DFT-PBE run on Ga2Al2P3As (space group Cm), (010) surface, 3.9 Å film finished: surface energy σ = 0.60 J m⁻²
optB88-vdW run on Pd (space group Fm3̄m), (1 1 1) slab, d_slab = 6.8 Å (remark: doubtful: it includes the strain energy of another functional's geometry) finished: surface energy σ = 1.61 J m⁻² [measured: Pd (fcc, Fm-3m): mean surface energy 2.1 J/m²]
DFT-PBE run on Nb5VN3 (space group Cm), (010) surface, 4.6 Å film finished: surface energy σ = 2.55 J m⁻²
DFT-PBEsol run on CaCl2-type CaBr₂ (space group Pnnm), (0 0 1) slab, d_slab = 10.8 Å finished: surface energy σ = 0.36 J m⁻²